First-principles data

a-In-Zn-O (cation ratio In:Zn = 1:2), O atom (bonded to 1 In and 3 Zn; 2.78 Å from the defect) at interstitial H (charge -1; as H on metal; nearest metals In at 1.8 Å, Zn at 1.9 Å, Zn at 2.1 Å, In at 2.9 Å and In at 2.9 Å)
functional: LAK on r2SCAN geometries
remark: such values missed their lab check; a learned potential made the glass; usually not the lowest form at this charge
C_Q (e²qQ/h) of ¹⁷O: 4.26 MHz